Computed values

r²SCAN gives Ba3InSb2O9 [P-3m1] a 5s orbital population per Sb atom (occupied states) of 0.9, a normalized first moment of the occupied Sb 5s projected density of states about E$_F$ of -9.30 eV, a 5p orbital population per Sb atom (occupied states) of 1.1, a normalized first moment of the occupied Sb 5p projected density of states about E$_F$ of -7.16 eV, a 2p orbital population per O atom (occupied states) of 5.1 and a normalized first moment of the occupied O 2p projected density of states about E$_F$ of -4.72 eV.
HSE06 gives CsGaHP3O10 [P2/c] a computed bandgap energy of 7.0 eV.
r²SCAN gives 57Fe Mössbauer spectroscopy of AlBeFeV [F$\bar{4}$3m, cubic] a δ(Fe) relative to α-Fe of -0.23 mm/s and a Fe quadrupole splitting of 0.00 mm/s.
r²SCAN predicts that GaRh$_4$Y$_2$Si$_3$ [P$\bar{4}$m2, tetragonal] has a 4d orbital population per Y atom (occupied states) of 2.0, a normalized first moment of the occupied Y 4d projected density of states about E$_F$ of -2.80 eV, a 4d orbital population per Rh atom (occupied states) of 8.4, a normalized first moment of the occupied Rh 4d projected density of states about E$_F$ of -3.19 eV, a 4s orbital population per Ga atom (occupied states) of 1.1 and a normalized first moment of the occupied Ga 4s projected density of states about E$_F$ of -7.27 eV.
r²SCAN predicts that RhZn2Al [I-4m2] has a lightness in the CIE L*a*b* color space of 71, an a* (CIELAB colour) of 3, a b* value of -2 and a chroma in the CIE L*a*b* colour space of 4.
r²SCAN gives RuZr$_3$S$_6$ [R$\bar{3}$, rhombohedral] a 400–700 nm absorption cross section per volume of a sphere in water in the small-particle limit of 15 μm²/μm³ and a 700–1350 nm absorption cross section per volume of a sphere in water in the small-particle limit of 11 μm²/μm³.
HSE06 predicts that SrRa$_2$PoO$_6$ [R$\bar{3}$, rhombohedral] has a computed min. direct gap of 3.44 eV, a computed band gap with SOC of 3.38 eV and a computed spin-orbit-corrected direct band-gap energy of 3.48 eV.
r²SCAN predicts that SnIn$_8$Ag$_2$ [P$\bar{1}$, triclinic] has a 5s orbital population per Sn atom (occupied states) of 1.5, a normalized first moment of the occupied Sn 5s projected density of states about E$_F$ of -6.78 eV, a 5p orbital population per Sn atom (occupied states) of 2.4 and a normalized first moment of the occupied Sn 5p projected density of states about E$_F$ of -3.00 eV.